Crystal; Symmetry; System; observed; Method; Remark; Result
C15 CaIr2; -; neutral iridium-on-calcium antisite (Ir_Ca), supercell size: 24 atoms, chemical potential limit: Ca-rich; -; DFT (PBEsol); -; ΔEf 4.17 eV
t-HfO2(1 0 0) surface; -; film 10.7 angstroms in thickness; bulk HfO2 (phase not stated): band gap 5.8 eV (approximate); HSE06@PBE; -; computed bandgap energy 5.55 eV
V2N(1 1 0) surface; I41/amd; film 7.0 angstroms in thickness; -; DFT (PBEsol); -; surface energy 3.09 J/m^2
cubic BaCl2; Fm-3m; (111) surface, 16.7 Å film; -; DFT (r2SCAN); -; electron affinity 1.36 eV
Ti5Nb2C3N4; R3m; -; -; MACE-MPA-0 (machine-learned potential); -; K0 290 GPa
beta-AuSe; C2/m; Hg substituting for Au (4-fold site), 1 in 16; -; vdW-DF-C09; -; D(E) averaged from about 0.4 eV below to about 0.4 eV above EF 0.242 states/eV per atom
ScInO3(11-20) surface; R-3; film 10.7 angstroms in thickness; -; hybrid DFT (HSE06); -; computed Eg (direct) 3.958 eV
ZrNiGe2; Pmn21; -; -; DFT (PBE); -; cell volume per atom 16.5 Å3/atom
Li2Ga2SO3; Pc; -; -; DFT (PBEsol); -; electron band mass 0.36 mₑ
SiO2; Ima2; neutral missing silicon atom (v_Si), supercell size: 48 atoms, chemical potential limit: O-rich; -; DFT (PBE); doubtful: it includes the strain energy of another functional's geometry; ΔEf 7.22 eV
InAlAsP; Cm; -; -; DFT (r2SCAN); -; "hole effective mass mh* harmonically averaged over directions 0.291 mₑ; ΔH_mix relative to InAlAs2 (Cm) and InAlP2 (Cm) 3.457 meV atom⁻¹"
Se2S7; P1; -; -; PBEsol+D3; doubtful; electron band mass 1.31 mₑ
Cs4SnGeCl12; R-3m; -; -; DFT (r2SCAN); -; cell volume per atom 31.4 Å3/atom
Si3CGe2; P3m1; neutral silicon self-interstitial (Si_i), 24 atoms/cell; -; DFT (PBEsol); -; largest displacement magnitude among host-lattice atoms 1.500 Å
Ta2VC3; Immm; (001) surface, 4.6 Å film; -; DFT (PBE); doubtful: it includes the strain energy of another functional's geometry; surface energy 3.65 J/m^2
HfTiB4; P6/mmm; substitutional silver on the titanium site (Ag_Ti), site fraction 1/4; -; DFT (r2SCAN); -; "cell length a 3.102 Å; unit-cell parameter c 6.809 Å; average nearest-neighbor distance at the 12-coordinate dopant site 2.475 Å; per-atom volume change ΔV/V0 2.729 %"